Within r2SCAN + spin-orbit coupling, monoclinic CsMnSe2 (C2/c, No. 15) is found to have an orbital moment of Mn with magnetisation in the [0.04 1 0.04] direction of 0.030 Bohr magnetons and an orbital moment of Mn with magnetisation in the [1 −0.01 0.55] direction of 0.032 Bohr magnetons.
Within r2SCAN+rVV10 shifted to the HSE06 gap, monoclinic Hg2In2ZrCl6 (C2/m, No. 12) is found to have a direct absorption coefficient at 589 nm of 7.0 per μm.
The 197Au Mössbauer spectrum of orthorhombic BaCaAu (Pbca, No. 61) was studied in r2SCAN, where its quadrupole splitting (QS) at the Au site equals 0.92 mm/s, its EFG Vzz (Au) equals 7.78 ×10²¹ V/m² and its asymmetry parameter of the electric field gradient at Au equals 0.84.
Within HSE06, CeScH2Br4 (P-6m2) is found to have a calculated E_gap of 3.2 eV.